Q: What does r²SCAN+rVV10 give for zinc blende AlN with Lu on 41.7% of the cation sites (stress-free, one quasi-random Al28Lu20N48 cell)?
A: The volume per cation site is 25.38 Å³.

Q: What does ωB97X-D3(BJ) give for gaseous ScHCl2⁺ (doublet, rearranged, cation of: dichlorohydridoscandium)?
A: The zero-point energy is 0.268 eV.

Task: estimate the PBEsol on r²SCAN+rVV10 geometries result for a wurtzite Al0.67Sc0.33N(0001) capacitor with short-circuited Pt(111) electrodes (8 cation planes thick, ordered alloy with zigzag chains of the rarer cation, at +2% biaxial strain, fcc Pt strained to fit the film, abrupt single-domain model) (remark: not checked against measurements).
Answer: out-of-plane electric field in the film (negative if it opposes the polarization) 0.6 MV/cm

Task: estimate the r²SCAN ΔSCF on r²SCAN+rVV10 geometries result for an F atom (no bond to the surface; accepting 3 H bonds from N) of reacted hexafluorobutadiene (split into C4HF5 (with H from the slab, on N) and F (with no bond to the surface)) on AlN(0001) surface with 3/4 of the topmost Al atoms terminated by NH2 and the remaining 1/4 by NH3 (θ = 1.00 nm⁻²) (remark: not checked against measurements; the slab has an unscreened polarization field; other products may be lower).
Answer: core-level F 1s binding-energy shift (relative to F bonded to C in gaseous C4F6, 1.35 Å from its heavy neighbour) -7.40 eV, initial-state part of the F 1s shift (relative to F bonded to C in gaseous C4F6, 1.35 Å from its heavy neighbour) -5.74 eV and final-state (screening) part of the F 1s shift (relative to F bonded to C in gaseous C4F6, 1.35 Å from its heavy neighbour) -1.66 eV

Task: estimate the GGA-PBEsol result for a cluster of 6 Zn atoms on the bare monoclinic HfO2(-111) surface (no reaction with the surface) (remark: the same calculation in r2SCAN+rVV10 missed its lab check).
Answer: energy of the heaped or upright form less the flat-lying form -0.08 eV

Task: estimate the DD-PBE0 result for H at an interstitial site in amorphous In-Zn oxide (In:Zn = 1:2 at. ratio) (156-atom cell, configuration 5, Fermi energy at the conduction band edge, ½H2 reference) (remark: a learned potential made the glass; not checked against measurements).
Answer: formation energy at the most stable site (charge +1) -1.00 eV and formation energy at the most stable site (charge -1, counting only the hydride at -1) 0.74 eV

Q: What does optB88-vdW//rev-vdW-DF2 give for SiCl2F_ads → SiClF_ads + Cl_ads on silicon-terminated NbSi2(10-12) (remark: the same calculation in rev-vdW-DF2 missed its lab check)?
A: The activation barrier from the adsorbed reactant is 0.16 eV.

Q: What does ωB97M-V without VV10//ωB97X-D3(BJ) give for gaseous GeF4(NMe3) (name: tetrafluoro(trimethylamine)germanium) (remark: not checked against measurements)?
A: The mean static electronic polarizability is 11.1 Å³.

Q: What does ωB97M-V/SMD//B3LYP-D4 give for the second transition state in the aqueous cleavage of the Si-N bond of Si(OH)2-NH in the ring Si(OH)2NH(SiH2NH) (a cluster model of silicon nitride) by H3PO4 (3 further explicit waters, etchant at 1 mol/L, associative path; at this point: Si-N breaks)?
A: The Si-N Wiberg bond order (bond to the leaving group) is 0.18, the intrinsic atomic orbital charge on the central Si is 1.84 e and the intrinsic atomic orbital charge on the leaving N is -1.00 e.

Task: estimate the r²SCAN+rVV10 result for one Ru atom on free-standing pristine monolayer 1T-PtSe2 (where it lands, in a periodic sheet of 48 atoms).
Answer: highest filled level relative to the vacuum (on the atom's side) -5.07 eV and lowest empty level relative to the vacuum (on the atom's side) -4.55 eV

Q: What does rev-vdW-DF2//r²SCAN+rVV10 give for initially bare NiSi(010), in the setting Pnma, whose b is the shortest axis, after adsorbing 3.5 I per nm² (1.13 nm² cell) (remark: a rebuilt layer, which a real surface needn't reach; the starting surface has a lower form)?
A: The work function is 4.72 eV and the change in work function from the unmodified surface is -0.15 eV.

Q: What does r2SCAN meta-GGA give for an O atom (bonded to 3 In; 3.25 Å from the defect) at an O vacancy (charge 0; the missing O was bonded to 3 In and 1 Ga; nearest metals Ga at 1.8 Å, In at 2.0 Å, In at 2.3 Å, In at 2.6 Å and Ga at 3.6 Å) in InGaZnO4 (amorphous) (remark: not checked against measurements; a learned potential made the glass; it may ionize in a larger cell; with the core hole its sign may differ)?
A: The initial-state O 1s binding-energy shift (relative to its element's mean in the defect-free film) is -0.60 eV and the initial-state O 1s binding-energy shift (relative to the same atom without the defect) is -0.04 eV.

Task: estimate the PBEsol on rescaled r²SCAN geometries (VASP) result for substitutional Bi on the P site at the (111) intrinsic stacking fault in GaP in F-43m, no. 216 (defect charge 0, its bulk site taken as zero) (remark: not checked against measurements).
Answer: site energy (0.4 Å from the fault's middle towards the anion face, in hexagonal stacking) -0.048 eV and site energy (2.8 Å from the fault's middle towards the cation face, in hexagonal stacking) -0.039 eV

Q: What does r²SCAN+rVV10 give for the reaction Hf-O-H* + SiMe3(NMe2) → Hf-O-SiMe3* + HNMe2 (next cycle's ligand exchange; following O-H* + HfCl4 → O-HfCl3* + HCl and then O-HfCl3* + H2O → O-HfCl2(OH)* + HCl and then O-HfCl2(OH)* + H2O → O-HfCl(OH)2* + HCl and then O-HfCl(OH)2* + H2O → O-Hf(OH)3* + HCl; the grafted Hf is bonded to one O and one OH of the surface) on α-cristobalite SiO2(101) with single silanols (one OH per surface Si) at 4.9 per nm² (1.63 nm² supercell) (remark: this method missed its lab check on barriers; the barrier may be largely the molecule's release from another site)?
A: The activation barrier (from the adsorbed state) is 0.70 eV, the transition-state energy (relative to the separated reactants) is -0.30 eV, the reverse barrier (from the adsorbed products) is 1.07 eV and the overall barrier (largest rise from any state to a later one, desorption included) is 0.70 eV.

Task: estimate the r²SCAN+rVV10 result for a free-standing (001) slab of monoclinic (P21/c) ZrO2 with 6 cation layers (1 O removed per 27 Å² of each surface, with 2 F added in place of each) (remark: not checked against measurements; the k-mesh can miss a band edge).
Answer: ionisation energy (mean of both faces) 7.63 eV, electron affinity (mean of both faces) 3.51 eV and theoretical band gap (counting any surface states) 4.11 eV

Q: What does optB88-vdW//rev-vdW-DF2 give for the elementary step CHNCH* + * → CHNC* + H* on Ir(111) (remark: not checked against measurements)?
A: The reaction energy (each species adsorbed separately) is 0.14 eV.

Q: What does G0W0 from r²SCAN + r²SCAN+rVV10 relaxation energies give for C replacing Mo (CMo) in 2H-MoSe2 (remark: a charge may not be stable; not converged with the cell's size; not checked against measurements)?
A: The transition level above valence band (-1/-2) is 1.16 eV.

Task: estimate the transition-state theory on rev-vdW-DF2//r²SCAN+rVV10 result for the reaction RuCpEt(CO)2 → Ru(C5H5)Et(CO)* + CO (RuCpEt(CO)2 = dicarbonyl(cyclopentadienyl)(ethyl)ruthenium) on amorphous WO3 with 4.1 OH/nm² (model of the native oxide on W) (1.46 nm² slab cell, gas phase at 10 Pa) (remark: this method missed its lab check on sticking probabilities; may be too low, as electrons probably enter the slab's coarsely sampled conduction band; one patch of a glass that a learned potential made; with estimated vibrations).
Answer: log10 of the net rate per site in s⁻¹, ignoring competing reactions (150 °C) -16.3, log10 of the net rate per site in s⁻¹, ignoring competing reactions (250 °C) -13.4, log10 of the net rate per site in s⁻¹, ignoring competing reactions (350 °C) -11.4 and log10 of the net rate per site in s⁻¹, ignoring competing reactions (450 °C) -9.9

Task: estimate the ωB97M(2)//PBE0-D3(BJ) result for the gas-phase reaction Rh(thd)(C2H4)2 + H2 → RhH(C2H4)2 + Hthd (thd: 2,2,6,6-tetramethyl-3,5-heptanedionato) (remark: not checked against measurements; the saddle lies below the separated products; oxidative addition wasn't searched).
Answer: activation enthalpy at 298 K (one step, from separated reactants) 129.8 kJ/mol

Q: What does scalar-relativistic r²SCAN give for an isolated neutral B–Ba atom pair (most stable electronic state found)?
A: The highest occupied orbital energy (0.45 Å apart) is -1.59 eV, the highest occupied orbital energy (0.5 Å apart) is -2.17 eV, the highest occupied orbital energy (0.6 Å apart) is -2.32 eV, the highest occupied orbital energy (0.7 Å apart) is -2.78 eV, the highest occupied orbital energy (0.8 Å apart) is -3.67 eV and the highest occupied orbital energy (0.9 Å apart) is -3.87 eV.

Q: What does HSE06 hybrid DFT give for Ga replacing Ti (GaTi) in macedonite (PbTiO3) (remark: this charge state isn't settled)?
A: The distance from the Ga atom to its nearest neighbour, O (charge +1) is 1.88 Å, the displacement of the Ga atom from the lattice site (charge +1) is 0.12 Å, the distance from the Ga atom to its nearest neighbour, O (charge -1) is 1.83 Å and the displacement of the Ga atom from the lattice site (charge -1) is 0.09 Å.

Task: estimate the r²SCAN+rVV10 on rescaled rev-vdW-DF2 geometries result for one nickel atom incorporated on the iridium sublattice of IrAl at 2.3 Å below the Al/Ir-terminated (110) face (remark: the same calculation in rev-vdW-DF2 missed its lab check on pure metals).
Answer: substitution energy (Ni taken from ferromagnetic solid Ni, Ir returned to solid Ir) 0.67 eV and segregation energy (from the like site 4.4 Å deep, negative if this site is favored) -0.29 eV

Q: What does LAK on r²SCAN geometries give for an In atom (neighbours O at 2.08, 2.11, 2.21, 2.22 and 2.32 Å; nearest metal Zn at 3.19 Å; 2.2 Å from the defect) at an O vacancy (charge +2; the missing O was bonded to 3 In; nearest metals In at 2.2 Å, In at 2.2 Å, In at 2.7 Å, In at 3.4 Å and In at 3.6 Å) in a-In–Ga–Zn–O with cation ratio In:Ga:Zn = 3:1:1 (remark: such values missed their lab check, which had only other elements; a learned potential made the glass; includes a lasting rearrangement of the glass)?
A: The quadrupole coupling C_Q of ¹¹⁵In is -183 MHz and the field-gradient asymmetry η is 0.47.

Q: What does ωB97M-V/SMD//B3LYP-D4 give for the first intermediate in the aqueous cleavage of the Mo-O bond of MoO2(OH)-OMoO2OH (a cluster model of MoO3) by HO2⁻ (keeping its O-O bond) (3 further explicit waters, etchant at 1 mol/L, a path on which the metal first binds the new group; at this point: with the bond whole and a new group other than water on the metal)?
A: The Mo-O Wiberg bond order (bond to the leaving group) is 0.70, the intrinsic atomic orbital charge on the central Mo is 1.91 e and the intrinsic atomic orbital charge on the leaving O is -0.85 e.

Q: What does harmonic transition-state theory on rev-vdW-DF2 give for the elementary step SiH2F* + * → SiH2* + F* on Ru(0001) (remark: this method missed its lab check on barriers)?
A: The log10 of the forward rate constant in s⁻¹ (200 °C) is -2.7, the log10 of the forward rate constant in s⁻¹ (300 °C) is 0.0, the log10 of the forward rate constant in s⁻¹ (400 °C) is 1.9 and the log10 of the backward rate constant in s⁻¹ (300 °C, per site at unit coverages) is 9.5.

Q: What does binary-encounter-Bethe (BEB) theory on Hartree-Fock orbitals with an ωB97M-V threshold give for gaseous YBr (name: yttrium monobromide) (remark: not checked against measurements; Hartree-Fock's electronic state may differ from DFT's)?
A: The total electron-impact ionization cross section at 8 eV is 1.00 Å², the total electron-impact ionization cross section at 10 eV is 2.25 Å², the total electron-impact ionization cross section at 12 eV is 3.36 Å², the total electron-impact ionization cross section at 15 eV is 5.37 Å², the total electron-impact ionization cross section at 20 eV is 7.63 Å² and the total electron-impact ionization cross section at 30 eV is 9.59 Å².

Q: What does r²SCAN+rVV10//rev-vdW-DF2 give for the reaction Ti(N(CH3)2)* + H* → Ti* + HN(CH3)2* on Al-terminated γ-TiAl(110) (remark: the same calculation in rev-vdW-DF2 missed its lab check; the energy of spin polarization is rev-vdW-DF2's; the saddle is only one stage's, and another may be higher; DFT didn't follow the whole path; the slab's lower magnetic state isn't used)?
A: The activation barrier from the separately adsorbed reactants is 1.48 eV.

Task: estimate the r²SCAN+rVV10 result for La-doped tetragonal (P42/nmc) HfO2 with La on 6.25% of cation sites and compensating vacancies on 1.56% of O sites (lattice-matched to the polar phase's (001) plane under -3% biaxial strain, own minimum-energy orientation, cation disorder from a single Hf30La2O63 SQS) (remark: not checked against measurements; the tetragonal cell is distorted, and is tetragonal only on average).
Answer: mean optical permittivity 4.76

Q: What does ωB97M-V//ωB97X-D3(BJ) give for the DEA reaction of an isolated Se(SiH3) molecule yielding Se⁻ and neutral SiH3 (remark: not checked against measurements)?
A: The thermochemical threshold energy at 0 K is 1.21 eV.

Q: What does HSE06 (partly with r²SCAN force constants) + T-matrix and Boltzmann transport give for Ba replacing Ga (BaGa) in zinc-blende GaAs in F-43m, no. 216 (1×10²⁰ cm⁻³ defects in the -1 charge state, Ba displaced from the lattice site on relaxation, without phonon–carrier scattering) (remark: the same calculation in r2SCAN missed its lab check on dopants that give free carriers; the defect's scattering is probably a little low; from a small supercell, whose images affect the defect strongly; rough, as an atom is too loosely held to be harmonic)?
A: The lattice thermal conductivity at 200 K is 18.8 W/(m K), the lattice thermal conductivity at 400 K is 12.7 W/(m K) and the lattice thermal conductivity at 600 K is 9.67 W/(m K).

Q: What does PW6B95-D3(BJ)//ωB97X-D3(BJ) give for the gas-phase formation of RhF5I and HF from RhF6 and HI by protonolysis (remark: the same calculation in ωB97M-V missed its lab check on transition metals' reaction enthalpies; spin-contaminated; a ground state's spin is unsure)?
A: The reaction enthalpy at 298 K is -168.3 kJ/mol.

Task: estimate the HSE06 hybrid DFT result for C replacing N adjacent to an O interstitial (C_N–O_i) in β-Si3N4 (ground-state configuration in each charge state) (remark: not checked against measurements).
Answer: relaxation volume (charge -1, Fermi level at the valence band top) 4.0 Å³, relaxation volume (charge -1, Fermi level at the conduction band bottom) 1.8 Å³, slope of the formation energy with tensile biaxial strain in the (001) plane (charge -1, Fermi level at the valence band top) -4 meV/%, slope of the formation energy with tensile strain under uniaxial stress along [100] (charge -1, Fermi level at the valence band top, minimum over orientations) -34 meV/% and slope of the formation energy with tensile strain under uniaxial stress along [100] (charge -1, Fermi level at the valence band top, maximum over orientations) 49 meV/%